First-principles data

rev-vdW-DF2 predicts that the band of the antisymmetric Mo-Cl stretch of Cl bonded to Mo (one mode per cell) at the reacting site before the step O-MoCl4* + SiH4 → O-MoHCl3* + SiH3Cl (earlier: MoCl5 binds at O-H and loses Cl as HCl) on α-cristobalite SiO2(101) surface with 4.9 single silanol groups per nm² (1.6 nm² supercell) (remark: such values missed their lab check in r2SCAN+rVV10) has a harmonic wavenumber of 421 cm-1.